## OH-terminated α-cristobalite SiO2(101) with 4.9 OH nm⁻² as single silanols, reaction Ge-O-H* + Sn(NMe2)4 → Ge-O-Sn(NMe2)3* + HNMe2 (next cycle's ligand exchange; following O-H* + GeCl4 → O-GeCl3* + HCl and then O-GeCl3* + H2O → O-GeCl2(OH)* + HCl and then O-GeCl2(OH)* + H2O → O-GeCl(OH)2* + HCl and then O-GeCl(OH)2* + H2O → O-Ge(OH)3* + HCl; the grafted Ge is bonded to one O of the surface), 1.63 nm² cell
HSE06-D3(BJ)//r²SCAN+rVV10 results
remark: not checked against measurements
initial-state adsorption energy ΔE_ads (negative if energetically favourable): -1.58 eV
final-state energy with the by-product desorbed, referenced to the isolated reactants: -1.16 eV
final-state energy with the by-product desorbed, referenced to the isolated reactants (best site found): -1.44 eV
energy of reaction with all products still adsorbed, relative to the isolated reactants: -1.83 eV
energy cost of releasing the product molecule from the surface into the gas phase: 0.67 eV

## monoclinic ZrO2(001) hydroxylated to 7.5 bridged OH groups/nm², C atom (in C6H17HfN2O; bonded to 3 H and N; one of 2 alike) of the adsorbed product of the step O-Hf(NEtMe)3* + H2O → O-Hf(NEtMe)2(OH)* + HNEtMe (earlier: Hf(NEtMe)4 binds at O-H and loses NEtMe as HNEtMe), coverage 0.93 per nm²
HSE06 ΔSCF on r²SCAN+rVV10 geometries results
remark: its lab check passed, but had no case like this; the product may have lower forms
C 1s BE (vs. E_vac of the adsorbate-free surface, one-point calibration to experiment): 290.21 eV

## silicon carbodiimide nitride [Aea2], vanadium replacing silicon
r²SCAN results
on-site magnetic moment of V in the -2 charge state, integrated over the PAW sphere: 2.50 μ_B

## in-plane migration of the F interstitial along the Σ3 (111)[1-10] symmetric tilt boundary of CsCl-structure RhAl
GGA-PBEsol results
remark: not checked against measurements
defect segregation energy with respect to bulk RhAl (negative = bound): -1.92 eV

## SiBrCl2* dissociation to SiCl2* and Br* on Mo/Si-terminated t-MoSi2(110)
r²SCAN+rVV10//rev-vdW-DF2 results
remark: not checked against measurements
energy of reaction with all species adsorbed separately: -0.31 eV

## a shorted capacitor of tetragonal (P4mm) BaTiO3 (001) on SrO-ended SrRuO3(001) and under SrO-ended SrMoO3(001), 17 cation planes thick, ending in TiO2, cubic perovskite SrRuO3 and cubic perovskite SrMoO3 strained to fit the film, abrupt single-domain model, polarized away from the top interface, reached by spontaneous reversal from the opposite polarity, at the interface that the polarization points away from
r²SCAN+rVV10 results
remark: not checked against measurements
distance between the film's outermost cation plane and the first electrode plane: 1.96 Å
buckling Δz of the first electrode plane: 0.17 Å
electrode Bader charge (half nearest the interface): 2.11 e/nm²
avg. Bader charge, outermost film O: -1.32 e
maximum height of the film's O atoms above its outermost cation plane: 0.14 Å

## C on O's site with added H near the interface of amorphous HfO2 on amorphous InGaZnO4, 0.9 Å into the amorphous InGaZnO4 from interface 1
r²SCAN results
remark: one site in one model; a metastable level in HSE06; the glass itself may hold the carrier; includes a wider rearrangement of the stack; an unsure charge correction; the same calculation in HSE06 missed its lab check
(+4/+3) charge transition level above the VBM of amorphous InGaZnO4: 1.32 eV

## bare Cu(111), O atom (bonded to C and Sn) of intact adsorbed Sn(OMe)4, coverage 1.14 per nm²
r²SCAN ΔSCF on r²SCAN+rVV10 geometries results
remark: not checked against measurements; partly dissociated, with a bond stretched by over 18%; a charge-transfer final state, so the main line may lie higher
core-level O 1s binding-energy shift (relative to O bonded to C and Sn in gaseous Sn(OMe)4, after adding the adsorbate-free surface's work function): -1.76 eV
final-state (screening) part of the O 1s shift (relative to O bonded to C and Sn in gaseous Sn(OMe)4, after adding the adsorbate-free surface's work function): -1.97 eV

## nitridated SiO2 on Si0.75Ge0.25(110) strained to Si, N atom (bonded to 3 Si at 1.72 to 1.75 Å; 0.0 Å from the defect's centre; 0.2 Å into the Si0.75Ge0.25 from the interface) at an N dangling bond (backed by two Si) (charge 0; spin moment 1 μB; 0.2 Å into the Si0.75Ge0.25 from the interface) in a stack
PBEsol ΔSCF on HSE06 geometries results
remark: atoms' shifts narrowly missed their lab check; one small model of the interface; the mean of any spin-split line; the defect has rebonded away from its first site
N 1s core-level energy below the Si0.75Ge0.25 valence band maximum, with one-point calibration to experiment: 397.61 eV

## OsAl intermetallic [Pm-3m], vacancy-mediated migration of molybdenum, starting from Mo on Os's site and a vacancy of Os, whose lowest pair has Mo moved to Al's site
RPBE on r²SCAN geometries results
remark: not checked against measurements; an upper bound; activation energies built on it missed their lab check
activation energy for migration in three dimensions: 2.95 eV
maximum saddle-point energy of the dopant-moving jumps, with the lowest dopant–vacancy pair as zero: 1.87 eV

## F-terminated amorphous Al2O3 (7.2 F nm⁻²), I atom (bonded to Si) of intact adsorbed SiH2I2, coverage 0.90 per nm²
HSE06 ΔSCF on r²SCAN+rVV10 geometries results
remark: not checked against measurements; one small patch, and a learned potential made the glass; the surface is metastable, as it has a lower form
ΔBE(I 3d5/2) vs. I bonded to Si in SiH2I2(g): 0.10 eV

## bare Ru(0001), band of the skeletal bend at C bonded to two C, O and Ru (the 4th highest in wavenumber of 4 such; one mode per cell) at the reacting site after the step Cu(acac)2 → Cu(acac)* + acac*, 1.0 nm² cell
r²SCAN+rVV10 results
remark: such values missed their lab check in r2SCAN+rVV10; the product may have lower forms
harmonic vibrational frequency: 388 cm⁻¹
ω_harm (D in place of H): 351 cm⁻¹

## pentatitanium trisilicide [P63/mcm], Ir_Ti, the lowest of the inequivalent sites
r²SCAN results
local magnetic moment on Ir: 0 μ_B
relaxation volume: -5.2 Å³
nearest Ir–Ti separation: 2.57 Å
nearest Ir–Si separation: 2.58 Å

## amorphous In-Ga-O with In:Ga = 2:1, In atom (with a share of the trapped electrons; neighbours O at 2.08, 2.25, 2.28, 2.28 and 2.29 Å; nearest metal In at 3.01 Å; 2.08 Å from the defect) at an O vacancy (charge 0; the missing O was bonded to 3 In and 1 Ga; nearest metals In at 2.0 Å, In at 2.1 Å, In at 2.1 Å, Ga at 2.3 Å and Ga at 4.0 Å)
r²SCAN results
remark: not checked against measurements; a learned potential made the glass; it may ionize in a larger cell; with the core hole its sign may differ
initial-state In 1s core-level shift (CLS) from the mean In binding energy in the defect-free film: 0.30 eV
defect-induced initial-state shift in the In 1s binding energy of the same atom: 0.25 eV

## Pt2Al3 intermetallic [P-3m1], freestanding 0.42-nm-thick (01-12)-oriented thin film, 6 atomic layers, 300 K, current along [01-1-1]
PBEsol + non-self-consistent spin-orbit coupling on rescaled r²SCAN geometries results
remark: not checked against measurements
Sharvin conductance per unit width with E_F shifted by -0.2 eV: 2.32 G₀/nm
Sharvin conductance per unit width with E_F shifted by -0.1 eV: 2.42 G₀/nm
Sharvin conductance per unit width with E_F shifted by +0.1 eV: 2.43 G₀/nm
Sharvin conductance per unit width with E_F shifted by +0.2 eV: 2.33 G₀/nm

## bilayer of WSiGeN4 (N-Si-N-W-N-Ge-N from the bottom) on WSiGeN4 (N-Ge-N-W-N-Si-N from the bottom) in AbBcBbA CbBaBbC stacking, sites lettered from the bottom, anions in capitals
rev-vdW-DF2 results
remark: not checked against measurements
valence-band maximum (VBM) vs. vacuum above the slab: -5.691 eV
E_CBM − E_vac (top side): -4.045 eV

## a-In–Ga–Zn–O with cation ratio In:Ga:Zn = 3:2:1, Ga atom (neighbours O at 1.80, 1.81, 1.82 and 1.84 Å; nearest metal Zn at 3.01 Å; 3.75 Å from the defect) at an O vacancy (charge +2; the missing O was bonded to 1 In and 2 Ga; nearest metals In at 2.2 Å, Ga at 2.4 Å, Ga at 3.2 Å, In at 3.7 Å and Ga at 3.8 Å)
LAK ΔSCF on r²SCAN geometries results
remark: not checked against measurements; a learned potential made the glass; without the cell's charged background, about 0.2 eV higher per unit of positive charge
ΔBE(Ga 2p) relative to the Ga mean in the defect-free film: -0.13 eV

## splitting of Si2H6* into 2 SiH3* on the rhodium (211) facet bearing an acetylacetonate (acac) adlayer of 1.7 ligands per nm², 1.78 nm² cell, acac: acetylacetonate
r²SCAN+rVV10//rev-vdW-DF2 results
remark: not checked against measurements; it may split as it lands; an adsorbed state may be short-lived; the slab's lower magnetic state isn't used
energy of reaction with all species adsorbed separately: -5.48 eV

## orthorhombic Hf0.5Zr0.5O2(100) slab supported on non-crystalline SiO2, O atom (bonded to 3 Si at 1.80 to 1.86 Å; 4.7 Å from the defect's centre; 4.7 Å into the amorphous SiO2 from the other interface) at an O vacancy (charge +2; 4.6 Å into the amorphous SiO2 from the interface) in a stack
r²SCAN ΔSCF on HSE06 geometries results
remark: atoms' shifts narrowly missed their lab check; one small model of the interface; the alloy is an ordered stand-in; atoms move off their sites; includes this model's interface dipole; not converged with the cell's size
O 1s core-level shift from the average line within undefected orthorhombic-phase Hf0.5Zr0.5O2: 4.46 eV

## amorphous Ta50N32O18 with one added Bi atom, relaxed from the largest voids, mean over sites
RPBE on r²SCAN geometries results
remark: the same calculation in r2SCAN missed its lab check; a learned potential made the glass; single hops understate the barrier to diffusion
E_m of the easiest single hop: 2.05 eV
saddle-point energy of the lowest-barrier hop relative to bulk Bi: 4.57 eV

## HZO [Pc], N_O–Al_Hf, polar orthorhombic phase, Hf and Zr in alternate (001) planes, charge +3, spin 1/2, on the O site with 2 Hf and 1 Zr at a mean 2.11 Å, about C1 symmetry, nucleus: Hf with 7 O at 2.08 to 2.28 Å, 3.03 Å from the atom with the most spin
PBEsol on HSE06 geometries results
Voronoi spin population of the atom: 0.003 electrons

## silicon-rich hydrogenated amorphous silicon nitride (SiN:H) with 13% H (modelled as Si52N56H16), reaction Si-H + H2 → Si-H + H2 of one molecule with one Si-H bond, at one 1.46 Å bond picked as typical, with the attacked Si bonded to 1 H, 2 N and 1 Si, and the leaving H to 1 Si
rev-vdW-DF2 on r²SCAN+rVV10 geometries results
remark: barely checked against measurements; the glass is a bond-switching model; other bonds change too; probably about 0.2 eV too low, to judge by coupled cluster on molecules
energy of the transition state with respect to the separated reactants (free molecule and glass): 2.68 eV
barrier height from the molecule's lowest-energy configuration adjacent to the bond: 2.58 eV

## amorphous In2O3 (a-In2O3), In atom (bonded to 6 O; 3.44 Å from the defect) at an O vacancy with one H 2.8 Å away (charge -1; as H on metal; the missing O was bonded to 4 In; the metals nearest to the vacant site are In at 1.8 Å, In at 2.1 Å, In at 2.1 Å, In at 2.6 Å and In at 3.7 Å)
HSE06 on r²SCAN geometries results
remark: such values missed their lab check, which had only other elements; a learned potential made the glass; it may ionize in a larger cell; metals trap two of the electrons, and in HSE06 such forms are almost never as stable as charge +1
C_Q (e²qQ/h) of ¹¹⁵In: 192 MHz

## gaseous PH(OH), name: hydrido(hydroxo)phosphorus
binary-encounter-Bethe (BEB) theory on G0W0 levels//ωB97X-D3(BJ) results
remark: this method missed its lab check
σ_max (total electron-impact ionization): 6.01 Å²